DFT results

At the HSE06 level, a regular C-C bond with an added S atom near the SiO$_{2}$/polar-face 4H-SiC interface (model 4) (at a depth of 1.1 Å in 4H-SiC, measured from interface 1 between its Si face (0001) and SiO$_{2}$) (remark: one site in one model; not checked against measurements) shows a sulfur binding energy (positive when bound, relative to the free atom) for a charge-conserving reaction at q = -1 of 1.48 eV and a sulfur binding energy (positive when bound, relative to the free atom) for a charge-conserving reaction at q = -2 of 1.64 eV. According to HISS, V_O with added S near the a-Al$_{2}$O$_{3}$/a-InGaZnO$_{4}$ interface (depth in a-InGaZnO$_{4}$ = 0.7 Å, relative to interface 2) (remark: one site in one model; a lower structure may be missing; the passivant doesn't stay bonded at the defect; includes a wider rearrangement of the stack; an unsure charge correction; its depth differs with its charge; not checked against measurements) has an energy gain on capture of a free S atom (positive if bound), Fermi level at the a-InGaZnO$_{4}$ valence band maximum of 14.89 eV and a S binding energy with E$_{F}$ at midgap of a-InGaZnO$_{4}$ (free-atom reference, positive = bound) of 7.78 eV. At the HSE06 level, a near-interface Si dangling bond (three O neighbours) with an extra S, SiO$_{2}$ on Si(110) (depth in a-SiO$_{2}$ = 4.3 Å, relative to interface 2) (remark: one site in one model; the site was built around H, so may be tight; a lower structure may be missing; not checked against measurements) shows a sulfur binding energy (positive when bound, relative to the free atom) for a charge-conserving reaction at q = 0 of 3.48 eV, a sulfur binding energy (positive when bound, relative to the free atom) for a charge-conserving reaction at q = -1 of 4.83 eV, a S detachment energy to a free atom (electron chemical potential at the Si valence band top, positive if bound) of 2.63 eV, an E$_{bind}$ (isolated S atom reference, E$_{F}$ = E$_{V}$ + E$_{g}$/2 of Si, > 0 if bound) of 3.19 eV and a binding energy E$_{b}$ with respect to a free S atom (E$_{F}$ at the Si CBM, E$_{b}$ > 0 if bound) of 3.94 eV. According to HSE06, a Si dangling bond with two Si back bonds and one O back bond near the Si(001)/HfO$_{2}$ interface after S addition (0.5 Å into the silicon from its upper (001) interface with HfO$_{2}$ (interface 1)) (remark: one site in one model; the site was built around H, so may be tight; a lower structure may be missing; the passivant also bonds to other atoms; the defect moves or rebonds away from this site; not checked against measurements) has a sulfur binding energy (positive when bound, relative to the free atom) for a charge-conserving reaction at q = +1 of 3.94 eV and a S detachment energy to a free atom (electron chemical potential at the Si valence band top, positive if bound) of 3.94 eV. According to HISS, an N vacancy plus S close to the interface between SiO$_{2}$ and a polar face of GaN (1.3 Å deep in GaN, interface 1, Ga-face (0001) GaN/SiO$_{2}$) (remark: one site in one model; the defect moves or rebonds away from this site; not checked against measurements) has a sulfur binding energy (positive when bound, relative to the free atom) for a charge-conserving reaction at q = +1 of 5.44 eV. According to r2SCAN, a Si DB (N_3 back-bonds) with added S near the SiO$_{2}$/Si$_{3}$N$_{4}$ interface (depth in a-Si$_{3}$N$_{4}$ = 6.8 Å, relative to interface 1) (remark: one site in one model; a nearby site is lower; a lower state of another sort isn't counted; the site was built around H, so may be tight; a lower structure may be missing; the passivant also bonds to other atoms; its rebonding leaves an atom further out short of a bond; not checked against measurements) has a sulfur binding energy (positive when bound, relative to the free atom) for a charge-conserving reaction at q = 0 of 3.36 eV. At the r2SCAN level, the S-decorated V_O near the interface of HfO$_{2}$/SiO$_{2}$/Si(001) (d = 0.1 Å from interface 1 (upper Si(001)/a-SiO$_{2}$ interface) into amorphous SiO$_{2}$) (remark: one site in one model; includes a wider rearrangement of the stack; not checked against measurements) shows a sulfur binding energy (positive when bound, relative to the free atom) for a charge-conserving reaction at q = 0 of 3.89 eV, a S detachment energy to a free atom (electron chemical potential at the Si valence band top, positive if bound) of 3.89 eV, an E$_{bind}$ (isolated S atom reference, E$_{F}$ = E$_{V}$ + E$_{g}$/2 of Si, > 0 if bound) of 3.89 eV and a binding energy E$_{b}$ with respect to a free S atom (E$_{F}$ at the Si CBM, E$_{b}$ > 0 if bound) of 3.89 eV.